formula & symmetry & case & theory & remark & ΔE_sub [eV] \\
\hline
Pt2Ta & I4/mmm, #139 & Co replacing Pt, 1 out of 18 & HSE06 & - & 1.98 \\
Pt2PdGe & Fmmm & Si substituting for Ge, 1 in 8 & PBEsol & - & -0.63 \\
NbAlSr2O6 & Fm-3m, #225 & Ga replacing Nb, 1 out of 4 & LDA & doubtful: it includes the strain energy of another functional's geometry & 7.68 \\
Co3MnHf2 & R-3m, #166 & Cu replacing Co, 1 out of 12 & PBEsol & - & 0.58 \\
SrH12O6Cl2 & P321 & Te substituting for Cl, 1 in 4 & HSE06 & - & 3.31 \\
alpha-Ti & - & Au substitutional, 1 out of 36 & PET-OMat-S (machine-learned potential) & - & -0.81 \\
GaP & - & Bi replacing P, 1 out of 16 & PBEsol & - & 1.64 \\
Co8NbTa3 & P-4m2, #115 & Zr replacing Ta (next to 12 Co and 4 Ta), 1 out of 6 & LDA & doubtful: it includes the strain energy of another functional's geometry & -0.16 \\
TaNbW2 & F-43m & Zr substituting for Nb, 1 in 8 & HSE06 & - & 0.84 \\
MgV2P2O10 & C2/m & Fe substituting for V, 1 in 6 & PBEsol & doubtful: two programs disagree under PBEsol & 4.02 \\
SnPSe3 & P21/c, #14 & Te replacing Se (site 2 of 3), 1 out of 24 & r2SCAN & - & 0.44 \\
Al2CuRh3 & P4/mmm, #123 & Sn replacing Al, 1 out of 8 & AM05 & doubtful: it includes the strain energy of another functional's geometry & 1.46 \\